DFT results

Within HISS, Cd2Ru in No. 140 (lattice parameters set to RuSn2 values) is found to have a DOS near E_F (about ±0.4 eV) of 0.415 states/eV per atom and a maximum phonon frequency at Γ (simulation cell) of 257.1 1/cm. Sn2Sc6SiTe3 in No. 12 (at 0.5 GPa) was studied in AM05, where its DOS near E_F (about ±0.4 eV) equals 0.342 states/eV per atom.